With r2SCAN+rVV10, we obtain for Ga2B2N3As (Pmm2) (at 1 GPa) a m_e* of 0.32 m_e.
Calculations on Ga2OTeI2 (Pmm2) with r2SCAN meta-GGA (remark: doubtful: it includes the strain energy of another functional's geometry) yield a formation energy from the elements of -0.58 eV atom⁻¹.